Calculated properties

| formula | case | method | remark | ²⁷Al isotropic hyperfine coupling constant [MHz] | b(²⁷Al) = (A_∥ − A_iso)/2 [MHz] |
|---|---|---|---|---|---|
| aluminum nitride AlN | (N_{i} + Ge_{Al}) complex, charge +1, spin 1/2, about Cs symmetry, nucleus: Al with 4 N at 1.84 to 1.88 Å, 2.54 Å from the atom with the most spin, mean of 2 alike | PBEsol on HSE06 geometries | the isotropic part lacks core polarization | 53.9 | 8.40 |